{"compound": "monoclinic IrPd₂₁Ge₈Te₆", "space_group": "Cm", "system": "(001)-oriented surface", "method": "PET-MAD, on structures that it relaxed and DFT didn't", "remark": "on the first side of (001), next to Ir", "energy of H2's fragments side by side by a learned potential, which relaxed the structures [eV]": -0.70}
{"compound": "tetragonal TiTa₂V₂O₁₀", "space_group": "P4̄2₁m", "system": "(110)-oriented surface", "method": "PET-MAD, on structures that it relaxed and DFT didn't", "remark": "on (110), next to O and V", "energy of H2's fragments side by side by a learned potential, which relaxed the structures [eV]": 0.92}